Compound & Space group & Functional & Result \\
\hline
C$_{12}$H$_{11}$ClN$_{4}$O & P-1 & r2SCAN+rVV10 shifted to the HSE06 gap & n (λ = 589 nm, E at 18° to b) 1.65; RI at 589 nm (19° from the c axis) 1.84; 589 nm refractive index along an indicatrix axis inclined at 28° to a 2.13 \\
(NH$_{4}$)$_{2}$Si(NH$_{3}$)S$_{3}$·2NH$_{3}$ & P-1 & r2SCAN+rVV10 shifted to the HSE06 gap & n (λ = 589 nm, E at 51° to b) 1.74; n (λ = 589 nm, E at 42° to b) 1.84; 589 nm refractive index along an indicatrix axis inclined at 38° to a 1.85 \\
C4H3Br3N2 & P-1 & r2SCAN+rVV10 shifted to the HSE06 gap & 589 nm refractive index along an indicatrix axis inclined at 13° to a 1.75; n (λ = 589 nm, E at 11° to b) 1.77; RI at 589 nm (26° from the c axis) 1.97 \\
(AsCl$_{4}$)(AsF$_{6}$) & P4/n & r2SCAN+rVV10 shifted to the HSE06 gap & ordinary refractive index at 589 nm 1.66; n (E ∥ c, λ = 589 nm) 1.67 \\
Li$_{3}$PoO$_{3}$(OH) & P2$_{1}$/m & r2SCAN+rVV10 shifted to the HSE06 gap & principal refractive index at 589 nm (axis nearly normal to the ab plane) 1.87; refractive index at 589 nm for light polarized along b 1.93; 589 nm refractive index along an indicatrix axis inclined at 5° to a 1.94 \\
ZrSn3F10 & Cmcm & r2SCAN shifted to the HSE06 gap & index of refraction along a at a wavelength of 589 nm 1.81; refractive index at 589 nm for light polarized along b 1.81; n (E ∥ c, λ = 589 nm) 1.86 \\
Rb$_{2}$NiAuBr$_{6}$ & I4/mmm & r2SCAN+U+rVV10 shifted to the HSE06 gap & ordinary refractive index at 589 nm 2.70; n (E ∥ c, λ = 589 nm) 2.27 \\
manganese bromide & P-3m1 & r2SCAN+U+rVV10 shifted to the HSE06 gap & ordinary refractive index at 589 nm 2.01; n (E ∥ c, λ = 589 nm) 1.97 \\
RbRuHCl6 & P-1 & r2SCAN+rVV10 shifted to the HSE06 gap & n (λ = 589 nm, E at 3° to b) 1.00; refractive index nearly perpendicular to (100) at a wavelength of 589 nm 2.16; principal refractive index at 589 nm (axis nearly normal to the ab plane) 2.36 \\
KInGeO$_{4}$ & P2$_{1}$/m & r2SCAN shifted to the HSE06 gap & principal refractive index at 589 nm (axis nearly normal to the ab plane) 1.73; refractive index at 589 nm for light polarized along b 1.75; 589 nm refractive index along an indicatrix axis inclined at 8° to a 1.81 \\
RbTlGa2I4 & P2/m & r2SCAN+rVV10 shifted to the HSE06 gap & principal refractive index at 589 nm (axis nearly normal to the ab plane) 2.52; 589 nm refractive index along an indicatrix axis inclined at 6° to a 2.53; refractive index at 589 nm for light polarized along b 2.54 \\
Na4Au2BiSb & Amm2 & r2SCAN+rVV10 shifted to the HSE06 gap & index of refraction along a at a wavelength of 589 nm 2.94; refractive index at 589 nm for light polarized along b 3.46; n (E ∥ c, λ = 589 nm) 4.61 \\